First-principles data

Formula  Space group  Case  Method  Remark  Result
adsorbate-free buckled-dimer Si(100)-p(2×2) surface  -  one impact of a neutral 50 eV Xe atom, perpendicular incidence, nominal impact point 0.1 Å from the topmost Si, incidence axis 0.10 Å from Si in the top layer and 1.82 Å from Si 1.4 Å below that layer, T_s = 0 K, evaluated at the projectile's force maximum  HSE06 on r²SCAN geometries  not checked against measurements; one trajectory, not a mean  PE vs. resting slab + distant projectile 8.55 eV
wurtzite aluminum nitride  No. 186  (V_N + B_Al) complex, charge +2, spin 1/2, about Cs symmetry, nucleus: N with 4 Al at 1.84 to 1.91 Å, 1.84 Å from the atom with the most spin, mean of 2 alike  r²SCAN on HSE06 geometries  -  ¹⁴N nuclear quadrupole coupling constant 0.36 MHz; site spin magnetisation (Voronoi-cell integration) 0.033 electrons
monoclinic HfO2  P21/c  Sr on Hf's site next to a vacancy of O, charge 0, on the O site with 3 Hf at 2.04 to 2.14 Å, atom: Hf with 6 O at 2.02 to 2.15 Å, 2.3 Å from the defect  r²SCAN  -  Hf Bader charge q (ground state) 2.59 e; Δq_Bader(Hf) relative to the pristine bulk -0.06 e
amorphous oxide with a metal composition of In:Ga:Zn = 5:1:3  -  O atom (bonded to 4 In; 2.67 Å from the defect) at interstitial H (charge +1; as a hydroxyl; nearest metals Zn at 2.6 Å, In at 2.6 Å, In at 2.7 Å, In at 2.7 Å and In at 2.8 Å)  r²SCAN  such values missed their lab check; a learned potential made the glass  ¹⁷O quadrupole coupling constant (C_Q) -1.24 MHz; electric-field-gradient (EFG) asymmetry η 0.81